| Compound | Symmetry | Method | Result |
|---|---|---|---|
| Cs2LiNp3O12 | R-3m, No. 166 | DFT-r2SCAN | electrons per atom (filled shells, O 2p) 4.4; band centre from the valence band top (filled shells, O 2p) -2.42 eV |
| Rb2VSeS2 | C2/m, No. 12 | r²SCAN+rVV10 | electrons per atom (filled shells, S 3p) 4.8; band centre from the valence band top (filled shells, S 3p) -2.95 eV |
| SnB4O7 | Pmn21 | DFT-r2SCAN | electrons per atom (filled shells, Sn 5s) 1.8; band centre from the valence band top (filled shells, Sn 5s) -3.52 eV; electrons per atom (filled shells, Sn 5p) 0.9; band centre from the valence band top (filled shells, Sn 5p) -4.02 eV; electrons per atom (filled shells, B 2p) 1.1; band centre from the valence band top (filled shells, B 2p) -7.37 eV |
| RaSrTe2 | R-3m, No. 166 | r²SCAN+rVV10 | electrons per atom (filled shells, Te 5s) 1.9; band centre from the valence band top (filled shells, Te 5s) -9.39 eV; electrons per atom (filled shells, Te 5p) 5.4; band centre from the valence band top (filled shells, Te 5p) -1.06 eV |
| LaAu4Sn6 | I-42m, No. 121 | DFT-r2SCAN | electrons per atom (filled shells, La 5d) 2.0; band centre from the Fermi level (filled shells, La 5d) -2.80 eV; electrons per atom (filled shells, La 4f) 0.2; band centre from the Fermi level (filled shells, La 4f) -2.06 eV; electrons per atom (filled shells, Au 5d) 9.6; band centre from the Fermi level (filled shells, Au 5d) -5.21 eV |
| BaPd3In | Imma, No. 74 | DFT-r2SCAN | electrons per atom (filled shells, Ba 5p) 6.0; band centre from the Fermi level (filled shells, Ba 5p) -13.56 eV; electrons per atom (filled shells, Pd 4d) 9.5; band centre from the Fermi level (filled shells, Pd 4d) -2.56 eV; electrons per atom (filled shells, In 5s) 1.3; band centre from the Fermi level (filled shells, In 5s) -5.87 eV |
| Ca2Au3AlGe4 | P-4m2, No. 115 | DFT-r2SCAN | electrons per atom (filled shells, Ge 4p) 3.2; band centre from the Fermi level (filled shells, Ge 4p) -3.58 eV |
| C10H24N2O4 | C2/m, No. 12 | r²SCAN+rVV10 | electrons per atom (filled shells, N 2p) 3.9; band centre from the valence band top (filled shells, N 2p) -6.91 eV |